Computed values

SrNi2Fe2O7 (I4/mmm) by r2SCAN+U -> Sr-site Vzz 3.54 ×10²¹ V/m², strontium electric field gradient (EFG) asymmetry parameter 0.97, magnitude of CQ(Sr) 26.1 MHz, max. NQR freq. (Sr) 3.99 MHz, Ni-site Vzz 2.09 ×10²¹ V/m², nickel electric field gradient (EFG) asymmetry parameter 0.59
RbPbAsO4 (P2_1/m) by r2SCAN shifted to the HSE06 gap -> refractive index in the long-wavelength limit 1.79, high-frequency dielectric constant 3.20, index of refraction n for 589 nm light 1.83, optical anisotropy Δn in the long-wavelength limit 0.040, birefringence Δn at 589 nm 0.047, reciprocal dispersive power 29